Compound; Space group; System; Functional; Smallest ħω of the three localized He modes in a rigid host lattice [meV]; ħω_2 of He in the frozen host (ω_1 ≤ ω_2 ≤ ω_3) [meV]; Energy of the highest of the three local vibrational modes of He in a frozen host lattice [meV]
Ta; P42/mnm; interstitial He, most stable site, He next to 4 Ta; r2SCAN; 41; 55; 79